{"formula": "Y2O3/In2AsP heterojunction", "xc": "r2SCAN with hybrid band edges", "remark": "a learned potential made the glass; this method failed its lab check", "conduction band offset ΔE_c (positive if lower in In2AsP) [eV]": 2.58, "valence band offset ΔE_v (positive if lower in Y2O3) [eV]": 2.14}
{"formula": "Zr2Si in contact with Si(111), with Pt segregation", "xc": "r²SCAN", "specific interfacial energy [J m⁻²]": 0.19}
{"formula": "Fm-3m MgO(100) on P212121 KAs(001)", "xc": "r2SCAN+rVV10", "work of separation per unit area [J m⁻²]": 0.29, "minimum distance across the interface d_min [Å]": 2.67, "interface dipole (ID) [eV]": 0.83}
{"formula": "B3 AlSb(110)/rhombohedral AlF3(11-20) interface", "xc": "r2SCAN+rVV10", "work of separation per unit area [J m⁻²]": 0.78, "minimum distance across the interface d_min [Å]": 1.83, "interface dipole (ID) [eV]": -1.27}
{"formula": "junction between SrHfO3 and KSb0.5Nb0.5O3 (substrate: SrHfO3(001))", "xc": "a dielectric-dependent hybrid + spin-orbit coupling", "remark": "this method failed a lab check: barrier for electrons", "conduction band offset ΔE_c (positive if lower in SrHfO3) [eV]": -2.254}
{"formula": "orthorhombic MgB7(011) contacted by pyrite-type PdSb2(110)", "xc": "r2SCAN+rVV10 with HSE06 band edges", "remark": "this method failed a lab check: a barrier's change between two metals on one substrate", "barrier height Φ_Bn [eV]": 1.41, "barrier height Φ_Bp [eV]": 0.75}
{"formula": "Au(111) on V2O5(001) (shcherbinaite structure)", "xc": "r2SCAN+rVV10 with HSE06 band edges", "barrier height Φ_Bn [eV]": 0.54}
{"formula": "cubic RuAl(100)/orthorhombic perovskite NaMgF3(001) interface", "xc": "r2SCAN+rVV10", "remark": "this method failed a lab check: work of separation", "work of separation per unit area [J m⁻²]": 0.91}
{"formula": "hexagonal InN(10-10) contacted by orthorhombic YGe3(010)", "xc": "r2SCAN+rVV10 with HSE06 band edges", "remark": "this method failed a lab check: a barrier's change between two metals on one substrate", "barrier height Φ_Bn [eV]": -0.68, "barrier height Φ_Bp [eV]": 1.37}
{"formula": "Y5Si3 in contact with Si(001), with Sb segregation", "xc": "r2SCAN with HSE06 band edges", "remark": "this method failed its lab check", "barrier height Φ_Bn [eV]": 0.18, "barrier height Φ_Bp [eV]": 0.94}
{"formula": "RhGa in contact with SiGe(001)", "xc": "r²SCAN", "specific interfacial energy [J m⁻²]": 0.58}
{"formula": "TiSi2 on Ge(110)", "xc": "r²SCAN", "specific interfacial energy [J m⁻²]": 1.07}
{"formula": "rhombohedral LaSb5O12(10-14)/half-Heusler NbFeSb(110) interface", "xc": "r2SCAN+rVV10", "work of separation per unit area [J m⁻²]": 2.45, "minimum distance across the interface d_min [Å]": 1.89, "interface dipole (ID) [eV]": 0.16}
{"formula": "Ba in contact with Ga2AsP(001)", "xc": "r2SCAN with HSE06 band edges", "remark": "this method failed a lab check: a barrier's change between two contacts on one III–V crystal; this method failed a lab check: a barrier's change between two nitrides or other such compounds on Si or Ge", "barrier height Φ_Bn [eV]": 1.11, "barrier height Φ_Bp [eV]": 0.70}
{"formula": "tetragonal Ta2Si(211)/cubic ZnTe(100) interface", "xc": "r2SCAN+rVV10", "minimum distance across the interface d_min [Å]": 2.53, "interface dipole (ID) [eV]": -1.39}
{"formula": "tetragonal YB4(100)/hexagonal SrIn2P2(0001) interface", "xc": "r2SCAN+rVV10", "remark": "this method failed a lab check: work of separation", "work of separation per unit area [J m⁻²]": 2.46}
{"formula": "P6/mmm TaB2(10-12) on Fm-3m SrTe(100)", "xc": "r2SCAN+rVV10", "minimum distance across the interface d_min [Å]": 2.79, "interface dipole (ID) [eV]": 1.20}
{"formula": "monolayer MoTe2 stacked on monolayer WSe2", "xc": "r2SCAN+rVV10", "adhesion energy [meV/Å²]": 17.26, "d_interlayer [Å]": 3.729, "interfacial dipole shift [eV]": -0.039}
{"formula": "hexagonal ZnS(0001)A [4H polytype]/hexagonal SrAgP(0001) interface", "xc": "r2SCAN+rVV10 with HSE06 band edges", "valence band offset ΔE_v (positive if lower in SrAgP) [eV]": -2.33, "conduction band offset ΔE_c (positive if lower in SrAgP) [eV]": 0.17}
{"formula": "Cd in place of Al or Ga at the interface of Al0.5Ga0.5As on GaAs(001)", "case": "1.56×10¹⁴ per cm²", "xc": "HSE", "interfacial segregation energy relative to bulk GaAs [eV]": 0.01, "interfacial segregation energy relative to bulk Al0.5Ga0.5As [eV]": -0.04, "partition energy in Al0.5Ga0.5As relative to GaAs [eV]": 0.05}
{"formula": "interstitial Fe at the SiO2/Si(001) interface, rough model", "case": "0.84×10¹⁴ per cm²", "xc": "r²SCAN", "remark": "a nearly equal site gives another shift; an idealized interface; this method failed its lab check", "segregation energy from bulk Si [eV]": 0.09, "ΔV_dopant (electron energy, SiO2 − Si) [eV]": -0.03}
{"formula": "tetragonal PbClF(001)/cubic C(100) interface", "xc": "r2SCAN+rVV10", "minimum distance across the interface d_min [Å]": 2.96}
{"formula": "junction between Ge and Al0.5625Ga0.4375As0.6875P0.125Sb0.1875 (substrate: Ge(110))", "xc": "HSE06 + spin-orbit coupling", "remark": "this method failed a lab check: barrier for electrons", "conduction band offset ΔE_c (positive if lower in Ge) [eV]": 0.122}
{"formula": "Nb3Rh in contact with c-BN(110)", "xc": "r²SCAN", "specific interfacial energy [J m⁻²]": 3.80}